DFT results

| Compound | Space group | Case | Method | Remark | Result |
|---|---|---|---|---|---|
| monoclinic HfO2 | P21/c | Sr on Hf's site next to W on Hf's site, charge 0 | DFT-r2SCAN | - | Bader atomic charge at a single O site (distance to defect centre: 3.2 Å) -1.35 e; Bader atomic charge at a single O site (distance to defect centre: 3.3 Å) -1.28 e; Bader atomic charge at a single O site (distance to defect centre: 3.6 Å) -1.34 e; Bader atomic charge at a single O site (distance to defect centre: 3.7 Å) -1.29 e; Bader atomic charge at a single O site (distance to defect centre: 4.0 Å) -1.35 e; average partial charge from Bader analysis of 2 hafnium atoms 4.5 Å away from the defect center 2.65 e |
| hexagonal La2O3 | P-3m1 | Cu on La's site, charge -2 | DFT-r2SCAN | - | average partial charge from Bader analysis of 2 oxygen atoms 2.0 Å away from the defect center -1.31 e; Bader atomic charge at a single O site (distance to defect centre: 2.8 Å) -1.42 e; Bader atomic charge at a single O site (distance to defect centre: 2.9 Å) -1.34 e; Bader atomic charge at a single O site (distance to defect centre: 3.2 Å) -1.37 e; average partial charge from Bader analysis of 2 oxygen atoms 3.4 Å away from the defect center -1.42 e; average partial charge from Bader analysis of 2 lanthanum atoms 3.5 Å away from the defect center 2.08 e |
| cubic Y2O3 | Ia-3, No. 206 | pair made of the O vacancy and the O vacancy, charge 0, atom: O with 4 Y at 2.27 to 2.30 Å, 2.9 Å from the defect | DFT-r2SCAN | leaves out electrons in basins with no nucleus | O Bader charge q (ground state) -1.48 e; change in O Bader charge relative to the perfect crystal -0.01 e |
| hydroxylated monoclinic ZrO2(-111), with 4.5 bridging OH per nm² | - | surface O atom (bonded to Zr, and to Zr of the adsorbate; 0.6 Å above the adsorbate-free surface's top heavy atom; one of 2 alike) beside the adsorbed product of the step O-H* + (O)2Zr(NMe2)2* → (O)3Zr(NMe2)* + HNMe2 (earlier: Zr(NMe2)4 binds at O-H and loses NMe2 as HNMe2, then the grafted group loses NMe2 as HNMe2 to another O-H), coverage 0.75 per nm² | r2SCAN on r2SCAN+rVV10 geometries | the product may have lower forms | ground-state QTAIM charge of O -1.22 e; Q_Bader of O (final state, incl. core-hole charge) -0.75 e; full span of initial-state O 1s XPS shifts within the set of like atoms (highest − lowest) 0.17 eV |